Calculated properties

crystal  symmetry  functional  remark  transverse sound velocity vt of the polycrystalline aggregate [km s⁻¹]  Debye temperature from elastic wave velocities [K]  experiment
RuRh3  #65  DFT-HSE06  -  3.950  548.8  Rh0.75Ru0.25 (alloy, Fm-3m): Debye temperature = 396.9 K (calorimetric, from 1.4 to 4.2 K data, low-temperature specific heat)
Mn3Al2Sn  #164  DFT-PBEsol  -  2.295  326.5  -
BaSeSO6  R3  HSE06+D3(BJ)  -  1.098  131.6  -
TaNbSiGe  #25  HSE03  -  2.623  345.6  -
Ca4SbCl5  Immm  DFT-PBEsol  -  2.117  235.0  -
Zn4TaNbN6  #8  DFT-HSE06  -  2.996  428.8  -
CdAu2GeS2Se2  #5  DFT-PBEsol  -  1.177  135.4  -
Cs2SrPb2Se4  #12  DFT-HSE06  -  1.228  121.9  -
LuSc3S4F4  #107  SevenNet-0+D3(BJ) (machine-learned potential)  -  2.973  411.8  -
InAl6N7  #160  DFT-r2SCAN  -  5.285  783.8  -
BiSbAlS4Cl  #8  rVV10  -  2.145  249.8  -
Fe4SiGe3  Im-3m  DFT-PBEsol  -  2.914  435.1  -
Ag2SiSTe2  #36  DFT-PBEsol  -  1.607  182.4  -
Ba2Y2Ag2S2Te3Se  Cm  PET-OMAD-S (machine-learned potential)  -  2.118  232.7  -
BaSrAg2PAs  #44  DFT-PBEsol  -  2.367  268.8  -
InGaS2  Pmn21  DFT (LDA)  -  2.366  286.1  -
ScGaSb2S6  #6  DFT-r2SCAN  doubtful: it relaxed to a cell whose proportions differ from the given one's by over 8%  1.892  210.9  -
In4AlP5  Imm2  DFT-PBEsol  -  2.808  322.1  -
CrNi5  P-62m  DFT-PBEsol  -  3.113  476.4  -
SnPb3  #221  PET-OMAD-S (machine-learned potential)  -  0.927  101.6  -
Mg2Cd2ZnS5  Cm  DFT-PBEsol  -  2.341  277.2  -
GaAl4P4As  #160  DFT-PBEsol  -  3.895  468.8  -
SrCaCdS3  C2/c  DFT-PBEsol  -  2.766  323.4  -
K2LiTlI4  P2/m  DFT-PBEsol  -  1.283  126.4  -
CdAlNO  Pmc21  DFT-PBEsol  -  3.066  439.4  -
Y2ScGaN4  Pmmm  DFT-PBEsol  -  4.363  619.4  -
Ca3PbF8  Pm-3m  PET-MAD-S 1.6 (machine-learned potential)  -  2.858  390.0  -
Al3As2Sb  #119  DFT-PBEsol  -  2.997  340.2  -
SrYAl2Ga2  #44  DFT-PBEsol  -  3.067  368.3  -
Y2SbAs  P4/mmm  PET-OMAD-S (machine-learned potential)  -  2.627  293.0  -
CsRhF6  #148  DFT-PBEsol  -  1.134  144.1  -
AlInWO6  #149  SevenNet-0+D3(BJ) (machine-learned potential)  -  3.671  552.4  -